First-principles data

PET-OMat-S (machine-learned potential) gives KAgGeCl6 (space group F-43m, #216) a volume of 26 Å³/atom.
r2SCAN+SOC gives ScAuAg (space group I4mm, #107) (+2% [110] uniaxial strain) a computed band gap of 0.0 eV.
EAM (force field) predicts that L12 PtAu3 (space group Pm-3m, #221) has a highest zone-centre vibration of the computed cell of 139.5 cm⁻¹.
SevenNet-l3i5 (machine-learned potential) gives Ti6O (space group P-31m) (+1% biaxial strain in the (11-20) plane) a lowest optical phonon at the zone centre (negative if imaginary) of 128.0 cm⁻¹.
LDA gives InGeP (space group Cm, #8) a volume of 20 Å³/atom.
SG4 gives AgAlS2 (space group P-4m2, #115) (using the AgAlSe2 cell parameters) a computed band gap of 1.0 eV. In experiments on unstrained AgAlS2 (chalcopyrite, I-42d), the band gap is 3.13 eV.
r2SCAN+rVV10 gives Ba2ZrSnO6 (space group Fm-3m) (at 1.5 GPa) a volume of 14 Å³/atom.
PBEsol0 gives Hf3PbO8 (space group Immm, #71) a volume of 13 Å³/atom.
PBEsol gives GeCu2O4 (space group C2/c, #15) (+2.4% [100] uniaxial strain) a lowest optical phonon at the zone centre (negative if imaginary) of 98.53 cm⁻¹.
PBEsol gives TaNb5 (space group Cmmm, #65) a density of states within about 0.2 eV of the Fermi level of 1.438 states/eV per atom, a shear modulus (Hill average) of 38.45 GPa, a Young's modulus (Hill average) of 108.0 GPa, a Poisson's ratio (Hill average) of 0.404, a longitudinal speed of sound in a polycrystal of 4.840 km/s and a transverse speed of sound in a polycrystal of 1.943 km/s.
LDA predicts that BiTeF (space group P3m1, #156) (+0.8% [11-20] uniaxial strain) (remark: doubtful: it relaxed to a cell whose proportions differ from the given one's by over 8%) has a lowest optical phonon at the zone centre (negative if imaginary) of 103.3 cm⁻¹.
HSE06 gives Ti2Ru3Sn (space group P-3m1, #164) a computed band gap of 1.1 eV.